Computed values

TiSnSi2O8 in P3, #143 (ordered, space group P3, 88% unlike pairs) was studied in rigid-ion Morse (force field), where its energy relative to the P3 order with 25% unlike pairs equals -34.70 meV/atom.